DFT results

| crystal | case | method | remark | log10 of the uptake rate on TiN(100) over that on SiO2 (250 °C) | log10 of the uptake rate on TiN(100) over that on SiO2 (350 °C) |
|---|---|---|---|---|---|
| bare TiN(100) versus amorphous SiO2 with 4.1 OH per nm² | initial uptake of (2,4-dimethylpentadienyl)(ethylcyclopentadienyl)ruthenium after the inhibitor butanethiol (100 Pa; a full layer wherever it stays), precursor at 10 Pa | transition-state theory on optB88-vdW//r²SCAN+rVV10 (no better than guessing on published processes) | r2SCAN+rVV10 missed its lab check on sticking probabilities; first steps on ideal surfaces, not a film's selectivity; one patch of a glass that a learned potential made; the slab has a lower form; this approach missed its lab check on selectivity; uptake on SiO2 is rough; uptake on TiN(100) is rough | -69.8 | -59.6 |